DFT results

| compound | symmetry | case | method | remark | γ_surf [J/m²] |
|---|---|---|---|---|---|
| K5Ag4TbCu4F32(101) slab | P4 | - | r²SCAN | perhaps lowered by a distortion | 0.3 |
| FeSi-type AuBe(111) slab | - | - | r²SCAN | - | 1.2 |
| AlVO3(0001) slab | R-3 | - | r²SCAN | - | 1.7 |
| NaCdInBi2 | P2/m | (011) surface | r2SCAN+rVV10 | - | 0.4 |
| CdGa6GeAs8(311) slab | F-43m | - | r²SCAN | - | 0.8 |
| Mg3MoN4(100) slab | C2/m | - | r²SCAN | perhaps lowered by a distortion | 1.0 |
| Tc2Al(103) slab | I4/mmm | - | r²SCAN | - | 2.8 |
| C9S(30-1) slab | C2/m | - | r2SCAN+rVV10 | - | 0.2 |